Calculated properties

GaAl2P3 (Imm2) / BLYP+D3(BJ) (remark: doubtful: it includes the strain energy of another functional's geometry) / E_form: -0.67 eV atom⁻¹
Pb6S5Se(100) slab (C2/m), 6.4 Å thin film / PBE / EA: 4.28 eV